Calculated properties

When the reaction MoOF4 → MoOF3* + F* at a full inhibitor layer of acetic acid (bound by AcOH + OH* → C2H3O2* + H2O; 3.4 per nm²) on a-SiO₂ with a surface OH coverage of 4.1 per nm² (lateral cell area: 1.45 nm²) is calculated with r2SCAN+rVV10 (remark: one patch of a glass that a learned potential made; the slab has a lower form), the atoms-in-molecules (AIM) charge of the reacting Si atom at the transition state is 3.36 e, the atoms-in-molecules (AIM) charge of the reacting O atom at the transition state is -1.43 e, the atoms-in-molecules (AIM) charge of the reacting Mo atom at the transition state is 2.96 e and the atoms-in-molecules (AIM) charge of the reacting F atom at the transition state is -0.83 e.